{"formula": "tetragonal Ta2MnIn", "sg": "#123", "xc": "SCAN", "remark": "doubtful", "mean magnitude of the group velocity on the Fermi surface [10⁵ m/s]": 3.798}
{"formula": "α-Ta2C", "sg": "P-3m1", "xc": "GW (G₀W₀@PBEsol)", "remark": "doubtful", "mean magnitude of the group velocity on the Fermi surface [10⁵ m/s]": 4.157}
{"formula": "cubic bismuth monotelluride", "sg": "#225", "xc": "DFT-PBEsol", "remark": "doubtful", "mean magnitude of the group velocity on the Fermi surface [10⁵ m/s]": 12.24}
{"formula": "cubic Sn3Ga", "sg": "#221", "xc": "vdW-DF3-opt1", "remark": "doubtful", "mean magnitude of the group velocity on the Fermi surface [10⁵ m/s]": 8.778}
{"formula": "UAl3", "sg": "Pm-3m", "case": "+2.25% uniaxial strain along [001], other dimensions held", "xc": "DFT (LDA)", "remark": "not the ground state; doubtful", "mean magnitude of the group velocity on the Fermi surface [10⁵ m/s]": 1.852}
{"formula": "hexagonal mercury(II) telluride", "sg": "#194", "case": "at 0.5 GPa", "xc": "vdW-DF2", "remark": "doubtful", "mean magnitude of the group velocity on the Fermi surface [10⁵ m/s]": 2.536}
{"formula": "cubic VRh3", "sg": "#221", "case": "+0.8% biaxial strain in the (001) plane", "xc": "vdW-DF-C09", "mean magnitude of the group velocity on the Fermi surface [10⁵ m/s]": 4.837, "energy difference ΔE with respect to the unstrained lattice [meV atom⁻¹]": 2.632, "mean in-plane stress (negative in compression) [GPa]": 3.749}
{"formula": "DyCsSe2", "sg": "R-3m", "case": "on the lattice of DyTlSe2", "xc": "DFT-PBEsol", "mean magnitude of the group velocity on the Fermi surface [10⁵ m/s]": 0.438, "electron spin polarization in an energy window around E_F [%]": -99.98, "maximum local spin moment [Bohr magnetons]": 4.805}
{"formula": "TiRh", "sg": "P4/mmm", "case": "-1.5% uniaxial strain along [001]", "xc": "DFT-HSE06", "mean magnitude of the group velocity on the Fermi surface [10⁵ m/s]": 5.523}
{"formula": "L12 TiRh3", "case": "+2.4% biaxial strain in the (110) plane", "xc": "MVS", "mean magnitude of the group velocity on the Fermi surface [10⁵ m/s]": 3.827}
{"formula": "cubic MgIrLi2", "sg": "#216", "xc": "DFT (LDA)", "remark": "doubtful", "mean magnitude of the group velocity on the Fermi surface [10⁵ m/s]": 6.407}
{"formula": "B2 scandium monoantimonide", "xc": "DFT-PBEsol", "remark": "doubtful", "mean magnitude of the group velocity on the Fermi surface [10⁵ m/s]": 2.939}
{"formula": "tetragonal CuBiSb", "sg": "#107", "case": "on the lattice of CuInSb", "xc": "HSE06+D3(BJ)", "remark": "doubtful", "mean magnitude of the group velocity on the Fermi surface [10⁵ m/s]": 10.04}
{"formula": "TaCu", "sg": "Pm-3m", "xc": "DFT-PBEsol", "remark": "doubtful", "mean magnitude of the group velocity on the Fermi surface [10⁵ m/s]": 3.535}
{"formula": "CV2", "sg": "P-3m1", "case": "-2% biaxial strain in the (11-20) plane", "xc": "v2-sregTM", "mean magnitude of the group velocity on the Fermi surface [10⁵ m/s]": 2.288}
{"formula": "AgCu", "sg": "P4/mmm", "case": "+1% uniaxial strain along [100]", "xc": "DFT-HSE06", "remark": "doubtful", "mean magnitude of the group velocity on the Fermi surface [10⁵ m/s]": 15.34}